First-principles data

Q: What does PBE give for the chalcopyrite silver aluminum diselenide(1 1 0) surface (6.4 Å thick layer)?
A: The mean distance to the nearest neighbour is 2.424 Å, the distance between the film's outermost nuclei is 5.080 Å and the shortest distance between two atoms is 2.318 Å.

Q: What does PBE+D3 give for a sheet of SnSSe in P21/m (2 layers)?
A: The electron affinity is 5.57 eV.